{"formula": "Yb2Co12P7", "sg": "P-6", "xc": "DFT-r2SCAN", "n(Yb 5d) per atom summed over filled states": 2.5, "n(Yb 4f) per atom summed over filled states": 13.6, "occupied Yb 4f band center relative to the Fermi level [eV]": -0.44, "n(Co 3d) per atom summed over filled states": 7.9, "occupied Co 3d band center relative to the Fermi level [eV]": -2.32, "n(P 3p) per atom summed over filled states": 3.7}
{"formula": "C18H17FN2O", "sg": "P-1", "xc": "r²SCAN+rVV10", "calculated band gap E_g [eV]": 2.80}
{"formula": "NaAcTiO4", "sg": "P4/nmm", "xc": "DFT-r2SCAN", "electron effective mass m* [m₀]": 0.93}
{"formula": "KSeH", "sg": "R3m", "xc": "r²SCAN+rVV10 shifted to the HSE06 gap", "ordinary refractive index at 589 nm": 1.83, "refractive index n_c at 589 nm": 1.84}
{"formula": "La2CuZrO6", "sg": "P21/m", "xc": "r²SCAN+U", "n(La 5d) per atom summed over filled states": 1.1, "barycentre of the filled part of the La 5d band referenced to the valence band edge E_v [eV]": -2.91, "n(La 4f) per atom summed over filled states": 0.2, "barycentre of the filled part of the La 4f band referenced to the valence band edge E_v [eV]": -1.97, "n(Cu 3d) per atom summed over filled states": 9.2, "barycentre of the filled part of the Cu 3d band referenced to the valence band edge E_v [eV]": -3.41}
{"formula": "ZnIn2Se2S2", "sg": "C2", "xc": "r²SCAN+rVV10", "m* of holes at 2° from the a-axis [m₀]": 0.23, "hole effective mass along the b axis [m₀]": 1.0, "effective mass of holes at 2° to the ab-plane normal [m₀]": 5.2}
{"formula": "YSnO2N", "sg": "P63cm", "xc": "DFT-r2SCAN", "m_e* (∥ ab) [m₀]": 0.31, "effective electron mass in the c direction [m₀]": 0.57}
{"formula": "Gd2YN3", "sg": "P-3m1", "xc": "DFT-r2SCAN", "atomic volume [A^3/atom]": 15.2}
{"formula": "La2PdGa3Al4", "sg": "P-4m2", "xc": "DFT-r2SCAN", "n(Ga 4s) per atom summed over filled states": 1.0, "occupied Ga 4s band center relative to the Fermi level [eV]": -7.20, "n(Ga 4p) per atom summed over filled states": 2.3, "occupied Ga 4p band center relative to the Fermi level [eV]": -3.23, "n(Al 3p) per atom summed over filled states": 2.0, "occupied Al 3p band center relative to the Fermi level [eV]": -3.50}
{"formula": "La2SnS5", "sg": "Pbam", "xc": "GW (G₀W₀@HSE06)", "calculated band gap E_g [eV]": 0.87}
{"formula": "CsPrMo2O8", "sg": "Pccm", "xc": "DFT-r2SCAN", "principal EFG component V_zz at the Cs site [×10²¹ V/m²]": 5.78, "Cs-site field-gradient asymmetry parameter": 0.61, "magnitude of the Cs quadrupole coupling constant [MHz]": 0.479, "highest NQR transition frequency for Cs [MHz]": 0.099, "principal EFG component V_zz at the Mo site [×10²¹ V/m²]": -7.15, "Mo-site field-gradient asymmetry parameter": 0.33}
{"formula": "Ba2CuMnAl2F14", "sg": "C2/c", "xc": "r²SCAN+U", "magnetic moment on the copper atom [μB]": -0.77, "magnetic moment on the manganese atom [μB]": 4.28}
{"formula": "Li2SnGeBr6", "sg": "R3", "xc": "r²SCAN+rVV10", "shortest Ge–Br bond length [Å]": 2.59, "shortest Li–Br bond length [Å]": 2.61, "shortest Sn–Br bond length [Å]": 2.79}
{"formula": "MgPbAt4", "sg": "C2/m", "xc": "r²SCAN+rVV10 shifted to the HSE06 gap", "RI at 589 nm (vibration direction 15° from a)": 2.65, "n (E ∥ b, λ = 589 nm)": 2.74, "refractive index at 13° from [001] at a wavelength of 589 nm": 2.84}
{"formula": "Ba2ZnAl4Ge3", "sg": "P-4m2", "xc": "DFT-r2SCAN", "real relative permittivity (n² − k²) at 633 nm": 0.36, "optical dielectric constant (imaginary part, 633 nm)": 23}
{"formula": "Y4Ni3Rh", "sg": "Pmm2", "xc": "DFT-r2SCAN", "elastic tensor component C44 [GPa]": 41.2, "elastic tensor component C55 [GPa]": 32.5, "elastic tensor component C66 [GPa]": 29.1}
{"formula": "MgTi3V5O16", "sg": "P1", "xc": "r²SCAN+U", "calculated band gap E_g [eV]": 0.44}
{"formula": "Ba3Ca3Ag4", "sg": "Amm2", "xc": "DFT-r2SCAN", "C_abs/V of a small sphere in water (400–700 nm) [μm²/μm³]": 42, "C_abs/V of a small sphere in water (700–1350 nm) [μm²/μm³]": 6.5}
{"formula": "Ba3AgSn", "sg": "P21/m", "xc": "DFT-r2SCAN", "principal EFG component V_zz at the Ag site [×10²¹ V/m²]": -12.6, "Ag-site field-gradient asymmetry parameter": 0.55, "principal EFG component V_zz at the Sn site [×10²¹ V/m²]": -5.86, "Sn-site field-gradient asymmetry parameter": 0.47}
{"formula": "Pu3TeBr7", "sg": "P3m1", "xc": "r²SCAN+rVV10 shifted to the HSE06 gap", "ordinary refractive index at 589 nm": 2.14, "refractive index n_c at 589 nm": 1.92}
{"formula": "Zr5MnZn4", "sg": "P4/mmm", "xc": "DFT-r2SCAN", "remark": "metallic, and in good metals electrons carry most of the heat", "B/G": 2.45, "longitudinal sound velocity v_L [km s⁻¹]": 4.79, "v_t [km s⁻¹]": 2.46, "mean acoustic wave velocity [km s⁻¹]": 2.76, "Debye temperature θ_D [K]": 311, "minimal lattice thermal conductivity (k_min) [W/mK]": 0.77}
{"formula": "SrYPd2Al4", "sg": "Amm2", "xc": "DFT-r2SCAN", "C_abs/V of a small sphere in water (400–700 nm) [μm²/μm³]": 20, "C_abs/V of a small sphere in water (700–1350 nm) [μm²/μm³]": 7.0}
{"formula": "La2In3Sn", "sg": "Pmm2", "xc": "DFT-r2SCAN", "C_abs/V of a small sphere in water (400–700 nm) [μm²/μm³]": 15, "C_abs/V of a small sphere in water (700–1350 nm) [μm²/μm³]": 4.3}
{"formula": "Li5Ca9(BO3)7F2", "sg": "P1", "xc": "DFT-r2SCAN", "n(B 2p) per atom summed over filled states": 1.1, "barycentre of the filled part of the B 2p band referenced to the valence band edge E_v [eV]": -4.26, "n(O 2p) per atom summed over filled states": 5.1, "barycentre of the filled part of the O 2p band referenced to the valence band edge E_v [eV]": -2.60, "n(F 2p) per atom summed over filled states": 5.8, "barycentre of the filled part of the F 2p band referenced to the valence band edge E_v [eV]": -4.07}